DFT results

When a single interstitial Ca atom in a-Zn2SiO4 (charge +2, mean over cells) is calculated with HSE06 on r2SCAN geometries (remark: not checked against measurements; a learned potential made the glass; a lower path may be missing), the barrier to migrate 10 Å from its lowest site is 2.54 eV.